First-principles data

crystal; space group; system; method; E_surf [J m-2]
ZnN4H8Te(0 0 1); P21; H termination above H (out of HTe), NH (out of N2H3), N, a half-occupied layer of H, NH2 (out of N2H3), H, Te (out of HTe) and Zn; r2SCAN+rVV10; 0.32
Na6(PO4)2·H2O; C2/c; (101) surface, ending in NaO over Na; r2SCAN; 0.49
Al3NiCa2(0001); P63/mmc; a half-occupied layer of Ni termination above Ca; r2SCAN; 1.19
Tl5Sr3(1 1 0); Cmcm; Tl termination above Sr; r2SCAN; 0.58
C8H6Br2Cl2CuN4(0 1 1); P21/c; Cl termination above N, a half-occupied layer of C2H2, C, Cl and C; r2SCAN+rVV10; 0.16
D03 WTa3(1 1 1); Fm-3m; a half-occupied layer of Ta termination above Ta and W; r2SCAN; 3.16
Sr7GeN6(1 0 1); Pbcn; Sr termination above Sr and SrN; r2SCAN; 0.95
Tl2PdEu(1 0 0); Cmcm; Tl2PdEu termination above Tl2PdEu; r2SCAN; 0.79
MgIn2O4; P4122; (001) surface, ending in half a plane of In over O, MgInO3, In, MgInO3, O, In and MgInO4; r2SCAN; 1.43
Hf2CN4(01-11); P-3m1; N termination above N and Hf2C; r2SCAN; 1.06
Ag2BaGeS4(1 0 0); I-42m; 2 S termination above BaAg2Ge; r2SCAN; 0.35
MgLi2Br4(0 1 0); Cmmm; a half-occupied layer of MgBr2 termination above Br; r2SCAN; 0.17
Mn2UGe2(0 0 1); I4/mmm; a half-occupied layer of U termination above Ge; r2SCAN; 1.43
Cs3HSe2O8(1 0 1); P21/m; 2 O (out of SeO2) termination above Cs, Se (out of SeO2) and O; r2SCAN; 0.19
RhCr3N(1 1 1); Pm-3m; a half-occupied layer of N termination above Cr3Rh; r2SCAN; 2.21
Ag2HgSnTe3S; Cm; (010) surface, ending in Te over Ag; r2SCAN+rVV10; 0.42
MoZrN2(1 0 1); Pnma; Zr termination above N; r2SCAN; 2.13
murchisite (Cr5S6); P-31c; (10-10) surface plane, Cr3S4 termination above Cr4S4; r2SCAN; 0.78
hexagonal nickel monoantimonide(0001); -; a half-occupied layer of Sb termination above Ni; r2SCAN; 1.28
Mg2NbRh3; P-3m1; (10-10) surface, ending in MgRh over NbRh; r2SCAN; 2.00
C2H4O6P2Sn2(0 1 0); P21/c; O termination above O and Sn; r2SCAN+rVV10; 0.66
NbS4(0 1 0); C2/c; S termination above 2 S; r2SCAN+rVV10; 0.16
WYN2(1 1 2); Pnma; N termination above N and YW; r2SCAN; 1.90
Mo2Er2C3(0 0 1); C2/m; Mo termination above C; r2SCAN; 1.98